According to PBEsol, the (100) surface of magnesium dicarbide (MgC2) [P42/mnm] (11.8 Å film) has an E_vac − E_VBM of 6.14 eV.
According to r2SCAN+D3(BJ), a 2D sheet of MoReS6Ti [Cm] (1 layer) has a workfunction of 5.59 eV.
At the BEEF-vdW level, a vanadium atom occupying a Nb lattice site in MoN6Nb2Zr3 [P-6m2] (1 in 8) shows a density of electronic states g(E) within roughly 0.4 eV on either side of the Fermi level of 0.467 states/eV per atom.
According to PBEsol+DMFT, a neutral Ni vacancy (next to 6 Co, 3 In and 2 Sb) in Co2Ni2InSb [P-6m2] (36-atom cell) (remark: not the ground state) has a max. long-lived d moment (PM state) of 0.722 μ_B and a max. instantaneous d moment of 1.535 μ_B.